First-principles data

YIn<sub>2</sub>AlN<sub>4</sub> (#6), at the lattice parameters of YGa<sub>2</sub>AlN<sub>4</sub> | SCAN (remark: doubtful: the cell isn't fully relaxed) | calculated smallest valence-to-conduction band gap at the same k-point 1.800 eV